DFT results

A surface F atom (bonded to 2 Zn; level with the surface's top heavy atom; one of 4 alike) of fluorinated wurtzite ZnO(10-10), with 11.9 F per nm² was studied in r2SCAN+rVV10 (remark: the surface is metastable, as it has a lower form), where its shortest bond length F-Zn equals 1.93 Å and its longest bond length F-Zn equals 1.94 Å.